Computed values

wurtzite GaN with Sc on 50% of the cation sites, with the dopants filling adjacent basal planes in turn (stress-free, Ga24Sc24N48 cell, uniform polarization reversal through the layered hexagonal structure) was studied in r2SCAN+rVV10 (remark: not checked against measurements), where its switching barrier equals 99.7 meV per formula unit and its energy of the reversed state relative to the start, with the dopants left in place equals 0.0 meV per formula unit.